First-principles data

ZnO (P63mc) with Re on 2.78% of the Zn sites (1.2×10²¹ cm⁻³), periodic array of neutral dopants, at the undoped r2SCAN lattice, site symmetry 1, no spin-orbit coupling by LAK on r²SCAN geometries (remark: not checked against measurements; another form is close in energy, and other methods may prefer it) → mean energy of the majority-spin Re d level in the conduction band (above the valence band edge) 3.25 eV, bottom of the majority-spin Re d level in the conduction band (above the valence band edge) 3.14 eV, top of the majority-spin Re d level in the conduction band (above the valence band edge) 3.43 eV, filling of the majority-spin Re d level in the conduction band 0.0 %, share on Re of the majority-spin Re d level in the conduction band 55 %